[r2SCAN] NaLi2Ni2O4 (C2/m): rigidity modulus = 44 GPa, Young's modulus = 110 GPa
[r2SCAN+rVV10] KLa3Eu2 (P-3m1): volume per atom = 42 Å^3/atom
[r2SCAN+rVV10] caesium metaborate (CsBO2) (R-3c, no. 167): rigidity modulus = 9 GPa, Young's modulus = 23 GPa
[r2SCAN] B19 WIr (Pmma, no. 51), (111)-oriented surface: work function Φ = 4.9 eV
[r2SCAN] Ba9As2Se6 (Pnnm, no. 58): volume per atom = 38 Å^3/atom
[r2SCAN] Th3Au4Sn4 (I-42m, no. 121): volume per atom = 29 Å^3/atom
[r2SCAN+rVV10] Sb7Te (C2/m, no. 12), (001)-oriented surface: surface energy σ = 0.5 J/m²
[r2SCAN] Mo2GeN (P-6m2, no. 187): crystal density = 9.09 g/cm^3, atomisation energy per atom = 5.13 eV per atom, N(EF) = 0.696 per eV per atom